Simulation summary

Crystal	Space group	Case	Theory	Result
tetragonal Co₂VO₄	P4₁	temperature: 300	Boltzmann equation in r2SCAN+U	mean phonon Γ/ω (r2SCAN+U, 300 K) 2.2 %; off-diagonal share of the phonon thermal conductivity at 300 K in an r2SCAN+U BTE calculation 5.59 %
monoclinic GdBiTi₂O₇	P2₁	temperature: 300	Boltzmann equation in r2SCAN+U	mean phonon Γ/ω (r2SCAN+U, 300 K) 4.6 %; off-diagonal share of the phonon thermal conductivity at 300 K in an r2SCAN+U BTE calculation 50.64 %
monoclinic Cu₂Zn₃(AsO₄)₃	C2/c	temperature: 300	Boltzmann equation in r2SCAN+U	mean phonon Γ/ω (r2SCAN+U, 300 K) 3.2 %; r2SCAN+U coherence fraction κC/(κP + κC) at 300 K 25 %
trigonal MgV₂O₃	P3̄m1	temperature: 300	Boltzmann equation in r2SCAN+U	mean phonon Γ/ω (r2SCAN+U, 300 K) 0.5 %; off-diagonal share of the phonon thermal conductivity at 300 K in an r2SCAN+U BTE calculation 0.72 %
monoclinic Mg₁₂HfV₄O₁₈	P2/m	temperature: 300	Boltzmann equation in r2SCAN+U	mean phonon Γ/ω (r2SCAN+U, 300 K) 0.8 %; off-diagonal share of the phonon thermal conductivity at 300 K in an r2SCAN+U BTE calculation 8.63 %
O'3-sodium nickel oxide	C2/m	temperature: 300	Boltzmann equation in r2SCAN+U	mean phonon Γ/ω (r2SCAN+U, 300 K) 1.6 %; off-diagonal share of the phonon thermal conductivity at 300 K in an r2SCAN+U BTE calculation 1.00 %